tetragonal Be3O4Zn in I-42m, +0.5% (001) biaxial strain | PET-MAD-S 1.6 (machine-learned potential) | elastic strain energy 0.325 meV atom⁻¹ | average in-plane stress (tensile positive) 1.307 GPa
alpha-silicon nitride in P31c, +2.4% (0001) biaxial strain | PBE (remark: doubtful) | elastic strain energy 17.48 meV atom⁻¹
monoclinic BTO (BaTiO3) in Pm, (001) in-plane biaxial strain of +1.5%, no out-of-plane cell relaxation | CHGNet 0.3.0 (machine-learned potential) | elastic strain energy 5.316 meV atom⁻¹ | average in-plane stress (tensile positive) 3.040 GPa
orthorhombic O9TeW2 in Cmmm, -2.4% strain applied along the [001] axis | PET-OMat-S (machine-learned potential) | elastic strain energy 15.81 meV atom⁻¹ | uniaxial stress (+ tensile, − compressive) -14.27 GPa
orthorhombic Ag5I2PS4 in Amm2, (001) in-plane biaxial strain of +2%, no out-of-plane cell relaxation | r²SCAN+D3(BJ) | elastic strain energy 6.211 meV atom⁻¹ | average in-plane stress (tensile positive) 2.013 GPa
rhombohedral ordered Sn0.25Si0.75 in R3m, +0.75% (0001) biaxial strain | GFN1-xTB (tight binding) | elastic strain energy 1.049 meV atom⁻¹ | average in-plane stress (tensile positive) 0.938 GPa
Ni4GeSi3 in R3, -3% biaxial strain in the (10-10) plane | PET-OMat-S (machine-learned potential) | elastic strain energy 11.58 meV atom⁻¹ | average in-plane stress (tensile positive) -5.096 GPa
monoclinic Ba2LaO6Ta in C2/m, +2% (001) biaxial strain | PET-OMAD-S (machine-learned potential) | elastic strain energy 5.623 meV atom⁻¹ | average in-plane stress (tensile positive) 2.785 GPa
tetragonal chromium nitride (CrN) in I4/mmm, -2.4% strain applied along the [110] axis | PW91 (remark: doubtful: it includes the strain energy of another functional's geometry) | elastic strain energy 8.510 meV atom⁻¹
brunogeierite (Fe2GeO4), +2.4% (110) biaxial strain | MACE-MPA-0 (machine-learned potential) | elastic strain energy 8.683 meV atom⁻¹ | average in-plane stress (tensile positive) 5.240 GPa
tetragonal AlCoNbRu in P4mm, -2.4% (001) biaxial strain | SevenNet-0 (machine-learned potential) (remark: doubtful: it relaxed to a cell whose proportions differ from the given one's by over 8%) | elastic strain energy 6.043 meV atom⁻¹ | average in-plane stress (tensile positive) -2.887 GPa
nickel(II) oxide (NiO), two-dimensional structure, +0.8% in-plane uniaxial strain perpendicular to the shortest lattice vector | CHGNet 0.3.0 (machine-learned potential) | elastic strain energy 0.168 meV atom⁻¹ | in-plane uniaxial stress (+ tensile, − compressive) 0.399 N/m
monoclinic CN2Nb2Ta in C2, +1.2% (100) biaxial strain | PET-OMat-S (machine-learned potential) | elastic strain energy 5.456 meV atom⁻¹ | average in-plane stress (tensile positive) 6.506 GPa
rutile germania in P4_2/mnm, -1.2% (001) biaxial strain | PBEsol | elastic strain energy 3.396 meV atom⁻¹ | average in-plane stress (tensile positive) -4.651 GPa
orthorhombic ordered NbAs0.5P0.5 in Imm2, +1.6% (001) biaxial strain | MACE-MPA-0 (machine-learned potential) | elastic strain energy 8.819 meV atom⁻¹ | average in-plane stress (tensile positive) 5.186 GPa
cubic hafnium pyrovanadate (HfV2O7) in Pa-3, +0.8% (111) biaxial strain | PET-OMat-S (machine-learned potential) | elastic strain energy 0.809 meV atom⁻¹ | average in-plane stress (tensile positive) 0.911 GPa
trigonal ordered Ge0.75Si0.25 in P3m1, -4.5% (0001) biaxial strain | PW91 | elastic strain energy 55.83 meV atom⁻¹ | average in-plane stress (tensile positive) -9.350 GPa
NbWGe2Si2 in Cm, -2% biaxial strain in the (001) plane | SevenNet-l3i5 (machine-learned potential) | elastic strain energy 11.40 meV atom⁻¹ | average in-plane stress (tensile positive) -6.295 GPa
monoclinic ordered CdS0.5Se0.25Te0.25 in Cm, +1.5% strain applied along the [010] axis | PBEsol | elastic strain energy 0.788 meV atom⁻¹ | uniaxial stress (+ tensile, − compressive) 0.661 GPa
cubic C2InSc6Sn in Fm-3m, -1% strain applied along the [110] axis | MACE-MPA-0 (machine-learned potential) | elastic strain energy 1.192 meV atom⁻¹ | uniaxial stress (+ tensile, − compressive) -2.070 GPa
α-CsCl in Pm-3m, +0.75% biaxial strain in the (111) plane | PBEsol | elastic strain energy 0.287 meV atom⁻¹ | average in-plane stress (tensile positive) 0.241 GPa
GaIn3N4 in Pm, +2% biaxial strain in the (001) plane | GFN1-xTB (tight binding) | elastic strain energy 5.523 meV atom⁻¹ | average in-plane stress (tensile positive) 2.696 GPa
trigonal AlAs2Ga5P4 in P3m1, -0.8% strain applied along the [11-20] axis | GFN1-xTB (tight binding) | elastic strain energy 0.284 meV atom⁻¹ | uniaxial stress (+ tensile, − compressive) -0.529 GPa
orthorhombic Ni3Ta, uniaxial [010] strain of -3.6%, laterally clamped | PET-OMat-S (machine-learned potential) | elastic strain energy 21.74 meV atom⁻¹ | uniaxial stress (+ tensile, − compressive) -16.68 GPa
In4P3As in Amm2, +2% uniaxial strain along [001], other dimensions held | MACE-MPA-0 (machine-learned potential) | elastic strain energy 2.897 meV atom⁻¹ | uniaxial stress (+ tensile, − compressive) 1.683 GPa
trigonal Br2Ge3I4 in P-3m1, +1% (0001) biaxial strain | LDA | elastic strain energy 0.901 meV atom⁻¹ | average in-plane stress (tensile positive) 0.494 GPa
tetragonal ordered CdS0.4Se0.4Te0.2 in I-4m2, uniaxial [001] strain of -4.5%, laterally clamped | PET-OMat-S (machine-learned potential) | elastic strain energy 10.80 meV atom⁻¹ | uniaxial stress (+ tensile, − compressive) -2.626 GPa
trigonal AlGaNP in P3m1, -1.2% strain applied along the [11-20] axis | PET-OMat-S (machine-learned potential) | elastic strain energy 1.069 meV atom⁻¹ | uniaxial stress (+ tensile, − compressive) -1.738 GPa
Na3OI in Pm-3m, -1.2% biaxial strain in the (001) plane | LDA | elastic strain energy 1.439 meV atom⁻¹ | average in-plane stress (tensile positive) -1.017 GPa
rhombohedral MgSSnTe in R3m, -1.5% (0001) biaxial strain | r²SCAN+rVV10 | elastic strain energy 3.254 meV atom⁻¹ | average in-plane stress (tensile positive) -1.388 GPa
cubic FH3Na4 in Pm-3m, -1% strain applied along the [110] axis | rev-vdW-DF2 | elastic strain energy 0.241 meV atom⁻¹ | uniaxial stress (+ tensile, − compressive) -0.567 GPa
trigonal C3HfMoTa in P-3m1, -1.5% strain applied along the [11-20] axis | PET-MAD-S 1.6 (machine-learned potential) | elastic strain energy 2.529 meV atom⁻¹ | uniaxial stress (+ tensile, − compressive) -4.823 GPa